{"compound": "MFM capacitor at V = 0 (film: Pca21 Hf0.5Zr0.5O2 (001), both electrodes: TaN (111) with Ta termination)", "system": "cation-ordered alloy, 8 cation planes thick, rocksalt TaN coherently strained to the film, sharp interfaces, no domain walls, P with respect to cubic fluorite, nitrogen excess of 1/2 per outermost cation at the upper interface, P toward that interface", "method": "PBEsol on r2SCAN+rVV10 geometries", "remark": "not checked against measurements; an electrode reconstructed; the film became distorted at an interface; an electrode reconstructed in the reference capacitor", "n-type Schottky barrier shift at the top interface with respect to the stoichiometric case [eV]": -0.83}
{"compound": "amorphous SiO2 (1.4 free OH nm⁻²)", "system": "one impact of a neutral 50 eV Ar atom, incident at 55° from the normal, on a line that passes 1.36 Å from O 3.6 Å below the top and 1.60 Å from O 4.2 Å below the top, slab at 0 K", "method": "RPBE on r2SCAN geometries", "remark": "not checked against measurements; a longer run might end differently; one trajectory, not a mean; a learned potential made the glass", "ΔE_lasting = E(relaxed slab with Ar) + E(whatever left it, at rest) − E(untouched slab) − E(free Ar) [eV]": 4.54}